Task: estimate the r2SCAN+rVV10 result for GaN(0001), with OH on three in four of the top Ga atoms and H2O on the rest, after adsorbing 5.7 HF per nm² (1.05 nm² cell) (remark: a rebuilt layer, which a real surface needn't reach; from a provisional projection; the polar slab has an unscreened field; the starting surface has a lower form).
Answer: mean F-Ga bond order (ICOBI) for added F bonded to 1 Ga 0.55